Computed values

Crystal & Symmetry & System & Functional & Remark & Result \\
\hline
monoclinic ZrO$_2$ & - & Ta-on-Zr substitution next to the H interstitial (Ta$_{\mathrm{Zr}}$–H$_{\mathrm{i}}$), charge +1, spin 1/2, about C1 symmetry, nucleus: Ta with 7 O at 2.06 to 2.20 Å and 1 H at 2.36 Å, part of the defect and with the most spin & DD-PBE0 on HSE06 geometries & transition-metal guests' couplings missed their lab check; this charge is never the stable one; the orbital term is left out, and may be large; the isotropic part lacks core polarization & anisotropic hf constant b(¹⁸¹Ta) (defined by A∥ = a + 2b) -65.6 MHz \\
initially bare rutile SnO2(110), after replacing 1.6 O per nm² by S & - & 1.29 nm² surface cell & r2SCAN+rVV10 & sensitive to the slab's thickness & ⟨q$_{Bader}$⟩, added S, CN_Sn = 2 -0.86 e; d_S-Sn (avg.), added S bound to 2 Sn 2.403 Å \\
B-Nb$_2$O$_5$ & C2/c, No. 15 & N interstitial (N$_{\mathrm{i}}$) & DD-RSH-CAM & a lower state may be missing; this method missed its lab check & E(−1/0) - E$_{VBM}$ 3.71 eV; E$_{CBM}$ - E(−1/0) 1.11 eV; E(−3/−1) - E$_{VBM}$ 4.45 eV; E$_{CBM}$ - E(−3/−1) 0.37 eV \\
BH$_3$(ads) → BH$_2$(ads) + H(ads) on Me-amd-precovered (2.4 nm⁻²) Ru(10$\bar{1}$5) & - & 1.69 nm² cell, Me-amd: N,N'-dimethylacetamidinate & optB88-vdW//rev-vdW-DF2 & the same calculation in rev-vdW-DF2 missed its lab check on clean surfaces' barriers & activation energy (E$_a$) relative to the adsorbed reactant state 0.10 eV; reverse activation barrier from the separately adsorbed products 0.31 eV \\
the aqueous cleavage of the Sn-O bond of Sn(OH)3-OSn(OH)3 (a cluster model of SnO2) by acid hydrolysis with H3O⁺ & - & 3 further explicit waters, etchant at 1 mol/L, hydrolysis & r2SCAN-D4/SMD//B3LYP-D4 & this method missed its lab check; includes the metal's uptake of water; the metal may hold too few waters; forms with a further bridge, which can be much lower, were left out & complexation free energy at 25 °C (reactant complex minus separated reactants) -99.0 kJ mol⁻¹; ΔG$_{TS}$ relative to the free reactants for Sn–O bond scission at 25 °C -54.4 kJ mol⁻¹ \\
a-In-Ga-O (cation ratio In:Ga = 1:1) & - & Ga atom (bonded to 5 O at 1.89 to 2.04 Å), defect-free, melt-quenched sample 7 & r2SCAN & such values missed their lab check; a learned potential made the glass & ⁷¹Ga quadrupolar coupling constant C_Q 11.4 MHz; asymmetry η$_Q$ of the quadrupole coupling tensor 0.47 \\
a Si dangling bond (backed by three C) with added OH near the interface of SiO2 on the polar faces of 4H-SiC (model 2) & - & 0.8 Å into the 4H-SiC from interface 1, the Si face, (0001), of 4H-SiC against SiO2 & HSE06 & one site in one model; the site was built around H, so may be tight; a lower structure may be missing; its depth differs with its charge; not checked against measurements & binding energy (positive if bound) relative to a free OH radical, charge 0 before and after 4.74 eV; binding energy (positive if bound) relative to a free OH radical (Fermi level at the VBM of 4H-SiC) 2.97 eV; binding energy (positive if bound) relative to a free OH radical (Fermi level at mid-gap of 4H-SiC) 4.53 eV; binding energy (positive if bound) relative to a free OH radical (Fermi level at the CBM of 4H-SiC) 4.53 eV \\
zinc cluster (n = 5) on a bare RuO$_2$(110) substrate & - & energetically preferred flat adsorption geometry & PBEsol & the slab's magnetism may be an artefact & smallest Zn-Zn separation within the cluster 2.50 Å; nearest-neighbour distance to surface O 1.89 Å; net atomic charge summed over the cluster, Bader method 2.78 e; sum of the Hirshfeld spin moments of the cluster atoms 0.0 μB; cluster adhesion energy referenced to the unrelaxed gas-phase cluster in its supported shape (positive means bound) 7.51 eV \\